Se2 W1, W primary knock-on atom (PKA), 2H polytype, bonded to 6 Se, 150-atom cell at 0 K, at r2SCAN+rVV10's lattice, kicked along [-1 0.52 0.48 0.11], 36° from pointing at a bonded neighbour, on a line that passes 0.9 Å from the W atom 3.2 Å ahead by r2SCAN molecular dynamics (remark: not checked against measurements) -> threshold displacement energy (for any lasting damage) 49.1 eV, threshold displacement energy (for a Frenkel pair, not necessarily of the struck atom) 49.1 eV